First-principles data

Within SCAN, Ba2LaTaO6 [Pmm2] (remark: doubtful: it includes the strain energy of another functional's geometry) is found to have a formation enthalpy of -3.3 eV per atom.
Within PBEsol, the Mn-Fe-Co compound Mn2FeCo [P4/mmm] (uniaxial ε_[001] = +2%, ε⊥ = 0) is found to have a Fermi-surface average of vF of 2.470 10⁵ m/s, a spin polarization ratio near the Fermi energy of 78.39 %, a largest single-site spin moment (m_max) of 2.365 Bohr magnetons, a strain energy of 3.993 meV/atom and a uniaxial stress (tension positive) of 5.860 GPa.
Within PBE+D3(BJ), 2H-SnS2 [P-3m1] (-1% uniaxial strain along [1-100]) is found to have an average transverse strain of 0.283 %.
Within WC, Heusler Co2MnSi [Fm-3m] (+4.5% shear strain between [110] and [001]) is found to have a density of states within about 0.2 eV of the Fermi energy of 0.303 states/eV per atom, a Fermi-surface average of vF of 5.137 10⁵ m/s, a spin polarization ratio near the Fermi energy of 98.05 % and a largest single-site spin moment (m_max) of 2.842 Bohr magnetons. In experiments on unstrained Co2MnSi (L21, Fm-3m), the ordered moment is 3.6 μB (for Mn).